Computed values

| Formula | Space group | Case | Theory | Result |
|---|---|---|---|---|
| Nb4Ge3C | P-43m | - | PET-MAD-S 1.6 (machine-learned potential) | C11 111.5 GPa; C12 103.0 GPa; C44 -15.96 GPa |
| Nb<sub>3</sub>V<sub>3</sub>Sn<sub>2</sub> | R32, rhombohedral | (0001) biaxial strain, ε = +0.8% | LDA | calculated E<sub>gap</sub> 0.00 eV |